First-principles data

## Zr₈C₄O₃ (C2/m, no. 12)
r2SCAN+SOC results
density of states within about 0.4 eV of the Fermi level: 0.332 states/eV per atom

## ordered Ga₀.₄Al₀.₆As (C2, no. 5)
PBE0 results
calculated widest gap near the Fermi level: 2.727 eV
calculated gap between filled and empty levels: 2.727 eV